compound  space group  system  method  remark  E_surf [J m⁻²]
Na2PdSe2  Cmc21, No. 36  (100) face, 7.4-Å-thick slab  PBEsol  -  0.89
Ti6Sn2O  Fm-3m, No. 225  (111) face, 19.1-Å-thick slab  PBEsol  -  1.75
Sc5Ir4Pd  P4/mmm, No. 123  (110) face, 6.7-Å-thick slab  LDA  doubtful: it includes the strain energy of another functional's geometry  2.29
YMnAu4  P4/mmm  (110) surface, 7.5 Å film  r2SCAN  -  0.92
Cr3CAs  Cmcm  (110) surface, 8.4 Å film  SevenNet-0 (machine-learned potential)  not the ground state  1.76
Ba2NH  P-3m1, No. 164  (11-20) face, 7.7-Å-thick slab  r2SCAN  -  0.47
InSnSb  P3m1  (11-20) surface, 4.3 Å film  HISS+SOC  doubtful: it includes the strain energy of another functional's geometry  0.35
ZrPd6Au2  C2/m, No. 12  (100) face, 12.6-Å-thick slab  EAM (force field)  -  1.54
SrAs2O6  P63/mcm  (10-11) surface, 3.9 Å film  r2SCAN  -  0.69
Sr4CaTe5  I4/mmm, No. 139  (110) face, 6.6-Å-thick slab  N12  doubtful: it includes the strain energy of another functional's geometry  0.25
KCuO2  Cmcm, No. 63  (100) face, 11.2-Å-thick slab  r2SCAN+D3(BJ)-ATM  -  0.38
InBiO2  P63/mmc, No. 194  (10-10) face, 8.7-Å-thick slab  HISS  doubtful: it includes the strain energy of another functional's geometry  0.69
BaMgPdAl  R3m, No. 160  (11-20) face, 11.2-Å-thick slab  LDA  doubtful: it includes the strain energy of another functional's geometry  0.83
PdTe5  P2/m  (100) surface, 20.3 Å film  r2SCAN+SOC  doubtful: it includes the strain energy of another functional's geometry  0.27
LaNiCu2  P-1, No. 2  (110) face, 12.1-Å-thick slab  HSE06  doubtful: it includes the strain energy of another functional's geometry  1.05
YSc3Ni4  R-3m, No. 166  (10-10) face, 6.4-Å-thick slab  PBEsol  -  1.64
Rb4KF5  I4/m, No. 87  (110) face, 12.4-Å-thick slab  HSE06  -  0.26
Sc4IrCu2Zn  R-3m, No. 166  (10-10) face, 4.0-Å-thick slab  rev-vdW-DF2  doubtful: it includes the strain energy of another functional's geometry  1.64
SrSn2Te3  Immm, No. 71  (100) face, 9.1-Å-thick slab  r2SCAN  -  0.26
La3RhIn3Sn2  P-62m  (10-10) surface, 6.6 Å film  HSE06  doubtful: it includes the strain energy of another functional's geometry  0.86
TiNi6Ge6  P6/mmm  (10-11) surface, 11.3 Å film  PBEsol  -  1.54
Fe2PdNi  I4/mmm, No. 139  (100) face, 5.4-Å-thick slab  r2SCAN  -  2.25
NbRh8  I4/mmm, No. 139  (001) face, 7.6-Å-thick slab  HSE12s  doubtful: it includes the strain energy of another functional's geometry  2.86
Cu2HgGeS2Te2  Fmm2, No. 42  (110) face, 11.6-Å-thick slab  SG4  doubtful: it includes the strain energy of another functional's geometry  0.34
Ti2TaGe6  C222, No. 21  (001) face, 13.5-Å-thick slab  PET-OMAD-S (machine-learned potential)  -  1.54
Pd4Cu5  I4/mmm, No. 139  (110) face, 11.3-Å-thick slab  HISS  doubtful: it includes the strain energy of another functional's geometry  1.36
Fe3Pt4Ni2  C2/m, No. 12  (100) face, 11.8-Å-thick slab  MACE-MPA-0 (machine-learned potential)  -  2.13
Li4CuNBr2  Immm  (100) surface, 3.6 Å film  r2SCAN  -  0.65
Ga2SeTe2  Cc  (010) surface, 10.5 Å film  HSE06  -  0.45
MgNbRuAl  F-43m, No. 216  (110) face, 13.3-Å-thick slab  r2SCAN+rVV10  doubtful: it includes the strain energy of another functional's geometry  2.25
CaPdBi  F-43m  (110) surface, 11.8 Å film  HSE06  doubtful: it includes the strain energy of another functional's geometry  0.68
Nb5Ru  P4/mmm, No. 123  (110) face, 4.5-Å-thick slab  PET-OMat-S (machine-learned potential)  -  2.17